| crystal | case | method | force pulling the AlF₂ fragment back toward the surface at 8.11 fs [eV/Å] | force pulling the AlF₂ fragment back toward the surface at 16.72 fs [eV/Å] | force pulling the AlF₂ fragment back toward the surface at 27.32 fs [eV/Å] | force pulling the AlF₂ fragment back toward the surface at 40.53 fs [eV/Å] | force pulling the AlF₂ fragment back toward the surface at 54.21 fs [eV/Å] | force pulling the AlF₂ fragment back toward the surface at 72.61 fs [eV/Å] |
|---|---|---|---|---|---|---|---|---|
| fluorinated (0001) surface of α-Al₂O₃, with 5.1 terminal and 5.1 bridging F per nm² | recoil ejection of AlF2 from the surface, AlF₂ (bridging ligands included) given a 14.82 eV kick normal to and out of the surface, 2 Al-O and 2 F-Al bonds to the surface, Al lying 1.61 Å below the top atom, 1.37 nm² lateral cell, 0 K, one MD run | r²SCAN molecular dynamics | 6.07 | 6.57 | 5.11 | 3.35 | 2.17 | 1.31 |